Task: estimate the rev-vdW-DF2 result for the surface step Ni(CO)₄(ads) → Ni(CO)₃(ads) + CO(ads) on Ni/Si-terminated NiSi(111) with a preadsorbed CH₃ coverage of 3.5 nm⁻² (1.16 nm² surface supercell) (remark: this method missed its lab check on clean surfaces' barriers; the layer rearranges into a higher form than its reference, and a lower one may exist).
Answer: activation energy (E_a) relative to the adsorbed reactant state 0.42 eV and saddle-point energy with respect to the gaseous reactant 0.06 eV

Task: estimate the r²SCAN+rVV10//rev-vdW-DF2 result for the reaction Ta(N(CH3)2)5* + H* → Ta(N(CH3)2)4* + HN(CH3)2* on N-terminated ε-TaN(10-11) (remark: the same calculation in rev-vdW-DF2 missed its lab check; the barrier may be far too high, as the path may not begin at the reactant's lowest pose; only an estimate, as no saddle converged).
Answer: E_act vs. separately adsorbed reactants 1.90 eV

Q: What does r²SCAN+rVV10 give for the removal of one surface atom as AsH3(g) on clean GaAs(110) surface after uptake of 8.9 H atoms/nm² (surface unit cell of 1.35 nm²) (remark: not checked against measurements; an upper bound)?
A: The ΔE_rem (minimum over sites found, any ligands supplied by the surface) is 2.93 eV.

Task: estimate the r²SCAN ΔSCF on r²SCAN+rVV10 geometries result for a surface Hf atom (bonded to 6 O, and to Cl of the adsorbate; 1.5 Å below the adsorbate-free surface's top heavy atom) beside intact adsorbed GeCl4 on hydroxylated monoclinic HfO2(-111), with 2.3 terminal OH and 2.3 bridging OH per nm² (coverage 0.76 per nm²) (remark: its lab check passed, but had no case like this; its calibration, in a metal, may not carry over; at best metastable, as a reacted form is lower; less sure for a transition metal in a compound).
Answer: Hf 4f7/2 core-level binding energy (CLBE, from the surface's pre-adsorption vacuum level, aligned to one measured peak) 21.63 eV

Q: What does HSE06 give for a rhenium substitutional on silicon (Re_{Si}) in 4H-SiC (space group P6₃mc) (4H polytype, charge +2, spin 1/2, on the quasi-cubic site of Si, about C1 symmetry, nucleus: Si with 4 C at 1.86 to 1.92 Å, 3.15 Å from the atom with the most spin, mean of 2 alike) (remark: the isotropic part lacks core polarization)?
A: The ²⁹Si HFC A_xx (principal value of smallest magnitude) is -22.2 MHz, the intermediate-magnitude principal value of the ²⁹Si hyperfine tensor is -22.5 MHz and the largest-magnitude principal value of the ²⁹Si hyperfine tensor is -30.6 MHz.

Q: What does r²SCAN give for a self-supporting film (orientation (112̄0), thickness 1.13 nm) of MoP (space group P6̄m2) (slab of 7 atomic layers, ordered O adlayer (5.6 atoms/nm²) on the top surface, 300 K, transport along [0001]) (remark: not checked against measurements; magnetic here, unlike the bulk, perhaps spuriously; functionals differ widely on its moments)?
A: The ballistic conductance normalised to width is 6.83 G₀/nm, the G_ballistic/A is 0.467 ×10¹⁵ S/m², the ratio of ballistic conductance per cross-sectional area to that of the bulk is 0.636, the (σ/τ)/(σ/τ)_bulk at equal constant τ is 0.406, the G↑/(G↑ + G↓) in the ballistic limit (↑ = majority spin) is 57 % and the fraction of the adsorbate-free film's ballistic conductance along the same lattice direction is 1.01.

Q: What does r²SCAN+rVV10 give for the etch step Cl(g) → Cl (on its neighbour Si), with the surface's Si-Si parted (the first reaction of Cl• near the C-Si back bond of (*Si)2CCl2; once the site has reacted with 1 Cl2; C in place of the reacting Si atom) on Cl-terminated Si(100)-(2×1), one Cl per dimer atom (surface unit cell of 1.18 nm²) (remark: includes the strain of a crowded layer; without the halogen atom's spin-orbit coupling)?
A: The ΔZPE of adsorption before reaction is 0.01 eV.

Q: What does RPBE ΔSCF on r²SCAN+rVV10 geometries give for an N atom (bonded to 2 H and C, and to Rh of the surface) of intact adsorbed tBuNH2 on clean Rh(111) (adsorbed at an areal density of 1.01/nm²) (remark: its lab check passed, but had no case like this)?
A: The E_B(N 1s) (E_F = 0, calibrated to one experimental line) is 399.56 eV.

Task: estimate the TASK on r²SCAN geometries result for In2O3 (Ia-3) with Se on 3.12% of the In sites (9.5×10²⁰ cm⁻³) (periodic array of neutral dopants, site beside 6 O, at the undoped r2SCAN lattice, site symmetry 1, no spin-orbit coupling) (remark: not checked against measurements; another form is close in energy, and other methods may prefer it).
Answer: doping-induced energy shift of the bottom level of the split CB edge manifold -2.271 eV, lowest-sublevel spectral weight of the split conduction band minimum (CBM) 8 %, energy of the second-lowest split conduction-band-edge level in the doped crystal relative to the undoped edge 0.076 eV and unfolded spectral weight of the second-lowest component of the split conduction band minimum 86 %

Task: estimate the r²SCAN+rVV10//rev-vdW-DF2 result for the reaction MoCp2Cl2(g) + 2 CH3CH(CH3)OH(g) → Mo(s) + 2 CpH(g) + 2 CH3C(CH3)O(g) + 2 HCl(g) (remark: this method missed its lab check, putting depositions too far uphill).
Answer: ΔE_elec of reaction 3.08 eV, Δ_rG at 200 °C, p_i = 1 bar for every gas 0.21 eV, Δ_rG at 300 °C, p_i = 1 bar for every gas -0.29 eV and Δ_rG at 400 °C, p_i = 1 bar for every gas -0.79 eV

Q: What does HSE06 on r²SCAN geometries give for a Ga atom (bonded to 5 O; 3.17 Å from the defect) at interstitial H (charge +1; as a hydroxyl; nearest metals Ga at 2.3 Å, Zn at 2.5 Å, Zn at 2.5 Å, Ga at 2.9 Å and Ga at 3.1 Å) in amorphous Ga-Zn mixed oxide with a molar Ga-to-Zn ratio of 2:1 (remark: such values missed their lab check; a learned potential made the glass; the sign means little, as η is near 1)?
A: The gallium-71 quadrupolar coupling C_Q is 21.6 MHz.

Task: estimate the ωB97X-D3(BJ) result for an intermediate of the gas-phase abstraction MoO2Br2 + GeH3 → MoO2Br + GeH3Br (doublet, with both the old and the new bonds, off the path).
Answer: Mo–Br separation for the bond that undergoes scission in the reaction 2.58 angstrom, molybdenum-bromine bond order from Mayer analysis for the bond that the reaction breaks 0.55, Ge–Br distance (bond formed in the reaction) 2.38 angstrom and Ge-Br Mayer bond order (bond formed by the reaction) 0.77

Task: estimate the HSE06 result for an As dangling bond (backed by one As, one Ga and one In) near the interface of Al2O3 on As-terminated In0.5Ga0.5As(001) (1.4 Å into the In0.5Ga0.5As from interface 2, the lower As-terminated (001) face of In0.5Ga0.5As against Al2O3, total charge 0, reaction: As-F + H2O → As-OH + HF) (remark: one path at one site in one model; the bonds that change differ from those named; an end point may not be fully relaxed; the path dips below its end; the end differs between HSE06 and r2SCAN; not checked against measurements).
Answer: energy difference between final and initial states, E_f − E_i 0.77 eV

Q: What does HSE06 on r²SCAN geometries give for an O atom (bonded to 3 Ga and 1 Zn at 1.89 to 2.15 Å) in amorphous Ga-Zn mixed oxide with a molar Ga-to-Zn ratio of 1:1 (pristine, quenched model 8) (remark: such values missed their lab check; a learned potential made the glass)?
A: The C_Q(¹⁷O) is -3.12 MHz.

Task: estimate the PBEsol on rescaled r²SCAN geometries result for interstitial Cl in Mo2C (space group Pbcn) (most stable site, Cl next to 6 Mo and 3 C, host C displaced off the lattice sites, Cl taken from HCl with release of H2) (remark: not checked against measurements; the lowest interstitial has a host atom off its site, which may take a high barrier to reach; in the undisturbed crystal it would dissolve less, bind to vacancies more strongly and perhaps move faster).
Answer: solution energy without ZPE correction 5.68 eV and dissolution energy with r2SCAN zero-point correction 5.69 eV

Task: estimate the rev-vdW-DF2//r²SCAN+rVV10 result for CoCp(CO)2 adsorbed on a free monolayer of h-BN (intact molecule, surface coverage 0.74 nm^-2) (remark: not checked against measurements).
Answer: ΔE_ads (negative means binding) -0.46 eV

Task: estimate the PBEsol (partly with r²SCAN force constants) + T-matrix and Boltzmann transport result for manganese in an interstitial position (Mnᵢ) in corundum (Al₂O₃) (charge state +3, 2 unpaired electrons, free-carrier scattering neglected, defect concentration 1 × 10²⁰ cm⁻³, T = 300 K, RTA) (remark: the same calculation in r2SCAN missed its lab check on dopants that give free carriers; the defect's scattering is probably a little low; leaves out scattering by the defect's spin or reorientation).
Answer: frequency below which phonons contribute 50% of κ_L 3.8 THz and phonon mean free path at 50% cumulative thermal conductivity 64 nm

Q: What does HSE06 (relaxed in HSE06) give for interstitial O in amorphous In-Ga oxide (In:Ga = 1:2) (remark: a learned potential made the glass; not checked against measurements; it may sooner change its charge at most sites; a lower hop is often missed)?
A: The standard deviation over sites of the lowest single-hop barrier (charge 0, the O-O bond passes to another pair of O) is 0.20 eV.

Q: What does LAK on r²SCAN geometries give for an O atom (bonded to 5 Zn; 2.71 Å from the defect) at an O vacancy (charge 0; the missing O was bonded to 2 In and 2 Zn; nearest metals In at 1.5 Å, Zn at 2.0 Å, In at 2.5 Å, Zn at 2.5 Å and Zn at 3.3 Å) in amorphous In-Zn mixed oxide with a molar In-to-Zn ratio of 1:5 (remark: such values missed their lab check; a learned potential made the glass; includes a lasting rearrangement of the glass)?
A: The C_Q(¹⁷O) is -2.02 MHz.

Task: estimate the r²SCAN result for a Zn atom (bonded to 3 O and 1 H; to 4 O without the defect; 1.92 Å from the defect) at an O vacancy holding two H (charge 0; as two H on metals; the missing O was bonded to 4 Zn; nearest metals Zn at 1.9 Å, Zn at 1.9 Å, Zn at 1.9 Å, Zn at 2.2 Å and Ga at 3.5 Å) in amorphous indium gallium zinc oxide with an atomic ratio of In:Ga:Zn = 5:1:6 (remark: such values missed their lab check; a learned potential made the glass).
Answer: ⁶⁷Zn quadrupolar coupling constant C_Q 27.8 MHz and asymmetry parameter of the nuclear quadrupole interaction 0.45

Task: estimate the PBE0-D4//rev-vdW-DF2 result for solid Gd(bipy)(hfac)3 (molecular crystal, P1̄, Z = 4 per primitive cell, hypothetical packing taken from the Tb analogue, ordered model of a disordered structure) (remark: the same calculation in rev-vdW-DF2 missed its lab check on differences between like compounds).
Answer: ΔE_sub (static, no vibrations) 145.7 kJ/mol, ΔH_sub(298 K) estimated as ΔE_static − 2RT 140.7 kJ/mol and van der Waals (D4) contribution to the static-lattice sublimation energy 172.9 kJ/mol

Q: What does PBEsol + defect scattering theory give for a vacancy–tantalum defect pair (V_{Co}–Taᵢ) in CoSi₂ (space group Fm3̄m) (in a hole beside the vacant site) (remark: not checked against measurements; probably only metastable against splitting into two defects)?
A: The dρ_0/dc (c → 0) is 18.6 μΩ cm per at.%.

Task: estimate the HSE06 result for a regular Si–O bond near the SiO₂/Si₀.₅Ge₀.₅(001) interface, with the Si₀.₅Ge₀.₅ strained to Si (0.6 Å into the Si0.5Ge0.5 from interface 1, total charge 0, reaction: Si-O + HF → Si-F + H-O) (remark: one path at one site in one model; not checked against measurements).
Answer: initial-state energy on the reaction path, measured from the bare neutral site and isolated HF 0.24 eV, saddle-point energy relative to the neutral site and HF at infinite separation 1.24 eV and final-state energy relative to the isolated neutral site and gas-phase HF 0.76 eV

Q: What does PW6B95-D3(BJ)//ωB97X-D3(BJ) give for the gas-phase reaction Hf(CH3)2Cp2 + HOSiH2OSiH2OH → Hf(OSiH2OSiH2OH)(CH3)2Cp + CpH (path: direct proton transfer from the second OH; second reactant: a molecular model of a pair of neighbouring silanols; surface modeled: silica) (remark: not checked against measurements; part of the path wasn't followed, so the barrier may be higher)?
A: The enthalpy change at 298 K from the separated reactants to the singlet activated complex of step 2 of 2 is 30.8 kJ/mol.